{"compound": "HoSF", "space_group": "P4/nmm", "system": "(100) surface, 5.6 Å film", "method": "r2SCAN", "remark": "doubtful: the cell isn't fully relaxed", "ionization potential [eV]": 5.51}
{"compound": "Co7Rh", "space_group": "P-6m2, #187", "method": "PBEsol", "lattice constant a [Å]": 5.002, "lattice constant c [Å]": 4.019}
{"compound": "Ga4Au3PdBa2", "space_group": "P-4m2, #115", "system": "neutral Pd-on-Ga antisite defect (site 1 of 3), 30-atom simulation cell", "method": "HSE06", "density of states within about 0.4 eV of the Fermi level [states/eV per atom]": 0.434}
{"compound": "SnPd2", "space_group": "Pnma, #62", "method": "HISS", "density of states within about 0.4 eV of the Fermi level [states/eV per atom]": 0.259}
{"compound": "HfZrNb2N4", "space_group": "P3m1", "method": "PET-MAD-S 1.6 (machine-learned potential)", "formation energy [eV/atom]": -1.64}
{"compound": "K2S3", "space_group": "Cmc21", "method": "PBEsol", "calculated smallest direct gap [eV]": 1.296}
{"compound": "Hf4C3(11-20) surface", "space_group": "R-3m, #166", "system": "6.5-Å-thick slab", "method": "MACE-MPA-0 (machine-learned potential)", "surface energy [J/m2]": 2.59}
{"compound": "chalcopyrite CdSiAs2", "system": "Ga substituting for Cd, 1/10 substitution", "method": "r²SCAN+D3(BJ)-ATM", "substitution energy [eV]": 0.92}
{"compound": "AlIn2N2As", "space_group": "P3m1, #156", "system": "neutral vacant In site (4-fold site), 24-atom simulation cell, with respect to the elemental phases", "method": "LDA", "remark": "doubtful: it includes the strain energy of another functional's geometry", "formation energy [eV]": 5.17}
{"compound": "Co4Rh", "space_group": "P-6m2, #187", "system": "Fe substituting for Co (site 1 of 5), 4.17% Fe doping", "method": "r²SCAN-L", "density of states within about 0.4 eV of the Fermi level [states/eV per atom]": 0.999, "spin polarisation near the Fermi level [%]": -45.45, "net spin moment of the cell [μB]": 44.89, "largest spin moment on one atom [μB]": 2.650}
{"compound": "TlOCl", "space_group": "Pmmn", "system": "sheet, 1 layer", "method": "HSEsol", "electron affinity [eV]": 6.18}
{"compound": "OsLaRa2O6", "space_group": "Fm-3m, #225", "system": "neutral Cu interstitial, 30-atom simulation cell, with respect to the elemental phases", "method": "PBEsol", "remark": "not the ground state", "formation energy [eV]": 3.51}